DFT results

GGA-PBE predicts that the neutral point defect V_N (next to 1 Nb and 5 Ti) in tetragonal NbTi3N4 (space group P4/mmm) (32-atom supercell, referenced to the pure elements) has an E_f of 2.3 eV.
PW91 predicts that a neutral Ge vacancy (site 5 of 9) in Ge9Sn (space group R3m) (30-atom cell, Sn-rich) (remark: doubtful: it includes the strain energy of another functional's geometry) has an E_f of 2.0 eV.